{"compound": "α-quartz SiO₂", "space_group": "P3₂21", "system": "F-F pair (F_O–Fᵢ), -1 charge state, S = 1/2, symmetry close to C1", "method": "r2SCAN on HSE06 geometries", "remark": "this charge is never the stable one", "sum of F atomic spin populations [electrons]": 0.16, "sum of O atomic spin populations [electrons]": 0.22, "sum of Si atomic spin populations [electrons]": 0.62}
{"compound": "monoclinic HfO₂", "system": "F-F pair (F_O–Fᵢ), net charge -1, electron spin 1/2, host O site with 3 bonds to Hf averaging 2.08 Å, symmetry close to C1", "method": "r2SCAN on HSE06 geometries", "sum of F atomic spin populations [electrons]": 0.01, "sum of Hf atomic spin populations [electrons]": 0.65, "sum of O atomic spin populations [electrons]": 0.34}
{"compound": "A-type La₂O₃", "system": "substitutional F on the O site, net charge 0, electron spin 1/2, O lattice position surrounded by 6 La atoms at distances averaging 2.73 Å, symmetry close to C_3v", "method": "r2SCAN on HSE06 geometries", "remark": "this charge is never the stable one; the defect's images may have set the spin's place", "sum of F atomic spin populations [electrons]": 0.02, "sum of La atomic spin populations [electrons]": 0.53, "sum of O atomic spin populations [electrons]": 0.45}